Simulation summary

* cubic RbCaCl3: LDA volume 28 Å^3/atom
* K2Ca2AsBi [P4mm]: MACE-MPA-0 (machine-learned potential) volume 36 Å^3/atom